DFT results

crystal; symmetry; system; theory; result
ZrMoZn4; F-43m; +1% biaxial strain in the (111) plane, other dimensions held; PET-OMat-S (machine-learned potential); minimum optical phonon frequency ω_min at the Γ point (imaginary modes negative) 76.32 cm⁻¹
NaNbTe2; P-6m2, no. 187; -; PET-OMat-S (machine-learned potential); heat of formation -0.62 eV per atom
AuGaSe2; P1, no. 1; -; HSE06+D3(BJ); computed VBM–CBM gap 1.41 eV
RbLiHgTe; F-43m, no. 216; -; AM05; minimum optical phonon frequency ω_min at the Γ point (imaginary modes negative) 37.36 cm⁻¹